Ti2CrGa (P4/mmm) by DFT (r2SCAN) → free-carrier plasma energy without interband screening 3.03 eV, minimum unscreened plasma energy over polarizations 1.12 eV, first (lowest) plasmon energy 17.35 eV, solar absorptance of an opaque sample 46 %, visible light transmission (VLT) through a 10 nm film 17 %, spectral width of the hyperbolic regime 0.06 eV
Mo2Zn9Ga3 (P-3m1) by DFT (r2SCAN) → R(450 nm) 49 %, R(550 nm) 41 %, R(633 nm) 38 %, R(650 nm) 38 %
RbNiScCl6 (P312) by r2SCAN+U+rVV10 → conduction-band density-of-states effective mass 11 mₑ, effective density of states in the conduction band at 300 K 9.1e+20 cm⁻³, energy distance to the next-lowest conduction band with the same spin orientation 0.00 eV, E_CBM(opposite spin) − E_CBM 0.61 eV, hole eff. mass 6.7 mₑ, DOS effective mass m*_DOS (holes) 6.9 mₑ
RbMgInO3 (Cmcm) by r2SCAN shifted to the HSE06 gap → direct absorption onset at α = 1 μm⁻¹ 3.69 eV, calculated onset energy in excess of the band gap Eg 0.11 eV, direct absorption onset at α = 10 μm⁻¹ 4.86 eV, optical absorption coefficient for vertical transitions at a wavelength of 589 nm 0.00 per μm, ideal solar cell efficiency η (thickness L = 0.5 μm, direct absorption) 0.5 %
TaV3C2As2 (P3m1) by DFT (r2SCAN) → Ta-5d N(EF) per eV per Ta atom 0.49, V-3d N(EF) per eV per V atom 0.96, C-2p N(EF) per eV per C atom 0.070, As-4s N(EF) per eV per As atom 0.016, As-4p N(EF) per eV per As atom 0.15
Ba2AgZn2Al (Ibam) by DFT (r2SCAN) → CIELAB lightness L* 81, a* 1, CIE 1976 b* coordinate 2, chroma C* 2
CuPd2S4 (Fd-3m) by DFT (r2SCAN) → bulk modulus B 104 GPa
La2Ni3PdGa2 (P3m1) by DFT (r2SCAN) → spectral width of the hyperbolic regime 0.00 eV, average interband ε₂ between 800 and 2500 nm 27
Pu2H2I3Br (P3m1) by r2SCAN+rVV10 → Pu–H nearest-neighbor distance 2.33 Å, Pu–Br nearest-neighbor distance 3.00 Å, H–I nearest-neighbor distance 3.16 Å, Pu–I nearest-neighbor distance 3.18 Å
Rb6O2BrCl (Cmmm) by r2SCAN+rVV10 → chlorine 3p occupation number per atom 5.7, Cl 3p-band center vs. VBM (occupied states) -4.53 eV
RhGaAl4 (I41/amd) by DFT (r2SCAN) → Ga-site Vzz 1.09 ×10²¹ V/m², ηQ(Ga) 0.00, magnitude of CQ(Ga) 4.51 MHz, Ga NQR frequency ν_NQR (highest line) 2.25 MHz, Al-site Vzz -2.10 ×10²¹ V/m², ηQ(Al) 0.81
K2ZnMnCl6 (R-3) by r2SCAN+U shifted to the HSE06 gap → refractive index for 589 nm light polarised normal to the c axis 1.80, refractive index n in the crystallographic c direction at λ = 589 nm 1.79
L12 NbZn3 by DFT (r2SCAN) → formation energy -0.2 eV atom⁻¹
ScHf5Fe4 (P4/mmm) by DFT (r2SCAN) → worst-axis resistivity scaling figure of merit ρ0 × λ 82.2 ×10⁻¹⁶ Ω m², spin polarization of the current 33 %
Sc3SnCN (P-3m1) by DFT (r2SCAN) → total magnetic moment per atom 0.0 μB/atom
Li2AgRhF8 (Cmmm) by DFT (r2SCAN) → ΔE to next VB (same spin) 0.02 eV